Ru(acac)3 → Ru(acac)2 + acac (reactant and products adsorbed on Ru(0001)), acac: acetylacetonate by RPBE//rev-vdW-DF2 (remark: this method puts whole depositions too far uphill; an adsorbed state has a lower form, perhaps behind a barrier) → ΔE of reaction with adsorbates at infinite separation -0.68 eV
the reaction SiOH* → OH* + Si* on Mo(110) by optB88-vdW//rev-vdW-DF2 (remark: not checked against measurements) → ΔE of reaction with adsorbates at infinite separation -0.30 eV